Calculated properties

HfO2 (Pca21), F on O's site next to Ti on Hf's site, charge -1, spin 1, on the O site with 3 Hf at a mean 2.10 Å, about C1 symmetry, nucleus: F with 1 Ti at 2.20 Å, 2 Hf at 2.20 to 2.23 Å and 1 O at 2.45 Å, part of the defect, 2.2 Å from the atom with the most spin
functional: PBEsol on HSE06 geometries
remark: the electron may be partly the host's own
site spin magnetisation (Voronoi-cell integration): 0.035 electrons